First-principles data

compound	symmetry	system	method	remark	isotropic ²⁹Si hyperfine parameter A_iso [MHz]	anisotropic HF interaction constant b for ²⁹Si (defined by A∥ = a + 2b) [MHz]
diamond cubic silicon	Fd-3m	Al–vacancy pair (VSi–AlSi), charge 0, spin 1/2, about C2h symmetry, nucleus: Si with 3 Si at 2.36 to 2.40 Å and 1 Al at 2.77 Å, with the most spin, mean of 2 alike	DD-PBE0 on HSE06 geometries	sensitive to the k-mesh; the isotropic part lacks core polarization	-143	-18.0